DFT results

Q: What does r²SCAN give for C on As's site with added H near the interface of Al2O3 on As-terminated In0.5Ga0.5As(001) (3.8 Å into the In0.5Ga0.5As from interface 1, the upper As-terminated (001) face of In0.5Ga0.5As against Al2O3) (remark: one site in one model; shallow levels aren't counted)?
A: The stable charge state across the In0.5Ga0.5As band gap is 0.00 e.